Compound & Symmetry & Method & Remark & top zone-centre optical mode [cm⁻¹] \\
\hline
CaPr$_{2}$S$_{3}$ & P$\bar{3}$m1 & PET-OMat-S (machine-learned potential) & without LO-TO splitting & 291 \\